Calculated properties

crystal & symmetry & case & functional & remark & result \\
\hline
NbVFe$_{2}$ & P4/mmm & - & r2SCAN meta-GGA & doubtful & density of states within about 0.4 eV of the Fermi energy 0.818 states/eV per atom; spin polarization around the Fermi energy 16.75 %; maximum site-projected spin moment 2.300 μ_B \\
CoPtSe$_{4}$ & P2/m & sheet, number of layers: 3 & DFT-LDA & - & energy of cleavage 0.7 J/m2 \\